## Al4P2AsSb [R3m], on the lattice of Ga4P2AsSb
GGA-PBE results
average nearest-neighbor distance: 2.442 Å
⟨d_NN⟩ (Al site, 4-fold coordination): 2.493 Å

## CdMnO2 [C2/m], +0.8% uniaxial strain along [100]
PET-OMat-S (machine-learned potential) results
remark: doubtful
average volume per atom: 12.6 Å^3/atom

## VNbCSi [R3m]
GGA-PBEsol results
average volume per atom: 12.7 Å^3/atom

## In2GaAlN4 [Cm]
GW (G0W0@PBE) results
theoretical lowest direct bandgap: 1.433 eV

## Al2GeSiO7 [Cm]
GGA-PBE results
theoretical bandgap energy: 3.52 eV

## Mg2STe [P3m1]
PET-OMat-S (machine-learned potential) results
lowest zone-center optical phonon frequency (negative if imaginary): 58.83 cm^-1

## CdPb2Te3 [P-3m1]
rSCAN results
remark: doubtful: it includes the strain energy of another functional's geometry
ΔE_f: -0.46 eV per atom

## WMoS2Te2 [P3m1], uniaxial strain ∥ [1-100]: +0.8%
DFT-LDA results
remark: doubtful: the gap is so narrow that the bands may be crossed or inverted
theoretical lowest direct bandgap: 1.232 eV